Simulation summary

Sr2Au2Bi [P4/mbm] was studied in r2SCAN+SOC, where its energy of formation equals -0.81 eV per atom.
CdZrCu4 [F-43m] was studied in mBEEF, where its energy of formation equals -0.19 eV per atom.
Within r²SCAN, Cs2CdPb [Cmcm] is found to have an energy of formation of -0.29 eV per atom.
Within GGA-PBEsol, Ta2MoCoIr2Si3 [Amm2] is found to have an energy of formation of -0.67 eV per atom.
Within GGA-PBEsol, YSbCu2Te4 [P2/m] is found to have an energy of formation of -0.44 eV per atom.
Within GGA-PBEsol, Ta3Hf2W3 [Immm] is found to have an energy of formation of 0.04 eV per atom.
Hg2GeTe4 [I-4] was studied in GAM, where its energy of formation equals -0.05 eV per atom.
Pt4Cd3Al [I4/mmm] was studied in GGA-PBEsol, where its energy of formation equals -0.49 eV per atom.
Co2PtAl4 [R3m] (R3m order with 75% unlike pairs) was studied in r²SCAN, where its energy of formation equals -0.65 eV per atom.
Within WC, K2MnGeF6 [R-3] (remark: doubtful: it includes the strain energy of another functional's geometry) is found to have an energy of formation of -2.58 eV per atom.
Within rSCAN, MgLa3Ru [Pm-3m] is found to have an energy of formation of -0.20 eV per atom.
HfNbN [P4/nmm] was studied in r²SCAN, where its energy of formation equals -1.24 eV per atom.
Y2Fe2CGe2 [C2/m] was studied in r²SCAN, where its energy of formation equals -0.57 eV per atom.
ordered Mg0.5Hg0.5PbAs2 [I-4] was studied in TM, where its energy of formation equals 0.07 eV per atom.
Pb3ZnS4 [R-3m] was studied in r²SCAN, where its energy of formation equals -0.63 eV per atom.
Mg2ZnS2Te [P3m1] was studied in HSE (remark: doubtful: it includes the strain energy of another functional's geometry), where its energy of formation equals -1.01 eV per atom.